When Ga_{Mg} in Mg3ZnO4 [Pm-3m] (1 out of 12) is calculated with r2SCAN+D3(BJ) (remark: doubtful), the total magnetic moment per cell is 0.406 μB and the largest atomic spin magnetic moment is 0.079 μB.